Task: estimate the MACE-MPA-0 (machine-learned potential) result for Si2GeO6 in C222, orthorhombic (remark: doubtful: the cell and its end members may not have kept one structure).
Answer: enthalpy of mixing ΔH_mix from the P6422 end members SiO2 and GeO2 4.014 meV/atom